DFT results

compound  space group  case  method  remark  result
zinc-blende MgSe  F-43m  Rh substituting for Mg, 3.7% Rh  MGGAC  -  net spin magnetization integrated over the cell 2.996 μ_B; largest local spin magnetic moment μ_spin 2.092 μ_B
cubic TaNbW2  Fm-3m  neutral vacancy on the Ta sublattice (V_Ta), 32 atoms per supercell, pure elements as reference  r²SCAN+SOC  -  formation enthalpy 5.1 eV
scheelite LaNbO4  -  (101) surface plane, 9.7 Å thick film  r²SCAN+rVV10+SOC  -  EA 0.9 eV
tetragonal Pt5Ag  P4/mmm  neutral vacancy on the Ag sublattice (V_Ag), supercell size: 24 atoms  HISS  -  near-Fermi-level density of states (DOS, window half-width ≈ 0.4 eV) 0.855 states/eV per atom
Y5PdTe4  I4/m  -  PBEsol  -  near-Fermi-level density of states (DOS, window half-width ≈ 0.2 eV) 0.709 states/eV per atom; Voigt–Reuss–Hill shear modulus 31.10 GPa; E_VRH 80.56 GPa; C11 132.1 GPa; C12 39.66 GPa; C13 22.55 GPa
tetragonal YbZn11  I41/amd  In substitutional on Zn (In_Zn) (site 1 of 3), on 1 of 22 sublattice sites  HSE06  -  substitutional energy 0.2 eV
Nb2AgAuIn2  Amm2  -  HSE06  -  near-Fermi-level density of states (DOS, window half-width ≈ 0.4 eV) 0.573 states/eV per atom; alloy formation enthalpy from the P63/mmc parent compounds NbAuIn and NbAgIn -2.881 meV atom⁻¹
orthorhombic Ag2S3  Fdd2  (100) surface plane, 12.0 Å thick film  WC  -  calculated minimum direct energy gap 1.016 eV
FePdNi4  C2/m  (110) surface, 6.4 Å film  PBEsol  -  near-Fermi-level density of states (DOS, window half-width ≈ 0.2 eV) 1.258 states/eV per atom; DOS spin polarization near E_F -74.00 %; largest local spin magnetic moment μ_spin 2.933 μ_B
rhombohedral La2AuAl6Ge4  R-3m  (10-11) surface plane, 11.0 Å thick film  GAM  -  calculated bandgap 0.0 eV
monoclinic InGa6As6Sb  Cm  neutral vacancy on the Ga sublattice (V_Ga) (site 3 of 6), 42 atoms per supercell, pure elements as reference  r²SCAN+rVV10  doubtful: it includes the strain energy of another functional's geometry  formation enthalpy 3.7 eV
CaAgCuSi2  I-4m2  -  PBEsol  -  min. optical phonon freq. at Γ (imag. as negative) 106.0 1/cm